[r2SCAN meta-GGA] Fr2NbSeBr5 (100) [I4mm], d_slab = 7.6 Å: conduction band minimum below the vacuum level = 4.50 eV
[r2SCAN meta-GGA] stannite-type Ag2ZnSnS4, Se_Ag defect, sublattice concentration 1/10 (remark: doubtful: the moment doesn't fit the electron count, so bands are partly filled on this k-mesh): total spin moment m_s of the cell = 0.750 Bohr magnetons, maximum atom-resolved spin moment = 0.135 Bohr magnetons
[DFT (PBEsol)] Co3Pt2Pd2Ni [P-4m2], Cu substituting for Co (site 3 of 3), 1 in 12: density of states within about 0.4 eV of the Fermi energy = 1.239 states/eV per atom, spin polarization near the Fermi level = -55.23 %, total spin moment m_s of the cell = 28.72 Bohr magnetons, maximum atom-resolved spin moment = 1.947 Bohr magnetons
[HSE06 hybrid DFT] Sc2ZrAl5 [I4/mmm]: computed electronic band gap = 0.00 eV